elementary step Co(CH2CHCH2)(CO)* + * → Co(CH2CHCH2)* + CO* on Co(0001) by rev-vdW-DF2 -> breaking Co-C bond distance at the TS 2.34 Å, ν_imag of the transition state (magnitude, slab frozen) 63 1/cm, net charge on the adsorbate at the saddle point (Bader partitioning) -0.65 e, zero-point vibrational energy correction to the forward reaction barrier -0.01 eV
reaction Co(tmeda)(C2H5)Cl* + H* → Co(tmeda)Cl* + C2H6* on Al/Co-terminated CoAl(110), tmeda: tetramethylethylenediamine by rev-vdW-DF2 (remark: the program warned about an electronic state) -> breaking Co-C bond distance at the TS 2.14 Å, C-H separation at the saddle point for the nascent bond 1.41 Å, ν_imag of the transition state (magnitude, slab frozen) 724 1/cm, net charge on the adsorbate at the saddle point (Bader partitioning) -0.09 e, zero-point vibrational energy correction to the forward reaction barrier 0.08 eV